{"compound": "CoSc4 (101)", "space_group": "I4/m, tetragonal", "system": "8.9 Å film", "method": "LDA", "mean density of states in a window of roughly ±0.2 eV centred on EF [states/eV per atom]": 1.390}
{"compound": "Ge2PtZr2", "space_group": "P4/mbm, tetragonal", "method": "optB88-vdW", "mean density of states in a window of roughly ±0.2 eV centred on EF [states/eV per atom]": 0.509}
{"compound": "Y4N3", "space_group": "R-3m", "method": "LDA", "mean density of states in a window of roughly ±0.2 eV centred on EF [states/eV per atom]": 0.224}
{"compound": "Ni3Pt (10-10)", "space_group": "R-3m, rhombohedral", "system": "6.0 Å film", "method": "HSE06", "mean density of states in a window of roughly ±0.2 eV centred on EF [states/eV per atom]": 0.273, "spin polarization P close to the Fermi level [%]": -13.49, "largest single-site spin moment (m_max) [μB]": 1.316}
{"compound": "GdSi (010)", "space_group": "Pnma, orthorhombic", "system": "3.8 Å film", "method": "PBEsol+U", "mean density of states in a window of roughly ±0.2 eV centred on EF [states/eV per atom]": 0.725, "spin polarization P close to the Fermi level [%]": 28.05, "largest single-site spin moment (m_max) [μB]": 6.945}
{"compound": "NiSi", "space_group": "C2/m, monoclinic", "method": "optB86b-vdW", "mean density of states in a window of roughly ±0.2 eV centred on EF [states/eV per atom]": 0.307, "Fermi velocity averaged over the Fermi surface [10⁵ m/s]": 6.612}
{"compound": "Ge2Ni (110)", "space_group": "Fm-3m, cubic", "system": "10.0 Å film", "method": "PBEsol", "mean density of states in a window of roughly ±0.2 eV centred on EF [states/eV per atom]": 0.410}
{"compound": "B2CLaPt2 (100)", "space_group": "I4/mmm, tetragonal", "system": "5.8 Å film", "method": "r2SCAN", "mean density of states in a window of roughly ±0.2 eV centred on EF [states/eV per atom]": 0.494}
{"compound": "MgPtSc (001)", "space_group": "Pnma, orthorhombic", "system": "16.5 Å film", "method": "PBEsol", "mean density of states in a window of roughly ±0.2 eV centred on EF [states/eV per atom]": 0.653}
{"compound": "NiTi2W (110)", "space_group": "P4/mmm, tetragonal", "system": "8.8 Å film", "method": "TM", "mean density of states in a window of roughly ±0.2 eV centred on EF [states/eV per atom]": 1.222}
{"compound": "GaMgRu", "system": "(110)-cut slab, about 14 Å thick", "method": "HISS", "mean density of states in a window of roughly ±0.2 eV centred on EF [states/eV per atom]": 0.324}
{"compound": "CuGaSi2Sr (100)", "space_group": "I-4m2, tetragonal", "system": "4.3 Å film", "method": "r2SCAN+SOC", "remark": "doubtful", "mean density of states in a window of roughly ±0.2 eV centred on EF [states/eV per atom]": 0.618}
{"compound": "Cu4GaY5 (110)", "space_group": "P4/mmm, tetragonal", "system": "7.3 Å film", "method": "r2SCAN+D3(BJ)", "mean density of states in a window of roughly ±0.2 eV centred on EF [states/eV per atom]": 0.788}
{"compound": "Y3PdCu2", "space_group": "P4/mmm", "method": "mBEEF", "mean density of states in a window of roughly ±0.2 eV centred on EF [states/eV per atom]": 0.698}
{"compound": "AlCCrTa (10-10)", "space_group": "P63mc, hexagonal", "system": "10.3 Å film", "method": "PBEsol", "mean density of states in a window of roughly ±0.2 eV centred on EF [states/eV per atom]": 0.740, "spin polarization P close to the Fermi level [%]": 2.84, "largest single-site spin moment (m_max) [μB]": 2.017}
{"compound": "Nb5Te", "space_group": "Cmmm", "system": "(010) surface, 20.6 Å film", "method": "optB86b-vdW", "mean density of states in a window of roughly ±0.2 eV centred on EF [states/eV per atom]": 0.916}
{"compound": "RhNiCu2", "space_group": "I-4m2", "method": "HSE06", "mean density of states in a window of roughly ±0.2 eV centred on EF [states/eV per atom]": 0.264, "spin polarization P close to the Fermi level [%]": -29.02, "largest single-site spin moment (m_max) [μB]": 1.080}
{"compound": "AuCuGe2La (100)", "space_group": "I-4m2, tetragonal", "system": "8.5 Å film", "method": "r2SCAN", "mean density of states in a window of roughly ±0.2 eV centred on EF [states/eV per atom]": 0.417}
{"compound": "BiNiSe", "system": "(001)-cut slab, about 9 Å thick, with As for the outermost Bi", "method": "PBEsol", "mean density of states in a window of roughly ±0.2 eV centred on EF [states/eV per atom]": 0.554}
{"compound": "Pd3W", "space_group": "I4/mmm, tetragonal", "method": "WC", "mean density of states in a window of roughly ±0.2 eV centred on EF [states/eV per atom]": 0.673, "Fermi velocity averaged over the Fermi surface [10⁵ m/s]": 3.872}
{"compound": "Zr2NbIn", "space_group": "P4/mmm", "system": "(110) surface, 7.5 Å film", "method": "PBEsol", "mean density of states in a window of roughly ±0.2 eV centred on EF [states/eV per atom]": 1.128}
{"compound": "Au4Ag3In2", "system": "(001) film, about 8 Å thick (on the ordered crystal's own axes)", "method": "HSE06", "remark": "doubtful", "mean density of states in a window of roughly ±0.2 eV centred on EF [states/eV per atom]": 0.346}
{"compound": "AgInZr2", "space_group": "P4/mmm, tetragonal", "method": "r2SCAN", "mean density of states in a window of roughly ±0.2 eV centred on EF [states/eV per atom]": 0.769, "Fermi velocity averaged over the Fermi surface [10⁵ m/s]": 3.922}
{"compound": "PdTa", "space_group": "P4/nmm, tetragonal", "method": "LDA", "mean density of states in a window of roughly ±0.2 eV centred on EF [states/eV per atom]": 0.588, "Fermi velocity averaged over the Fermi surface [10⁵ m/s]": 4.653}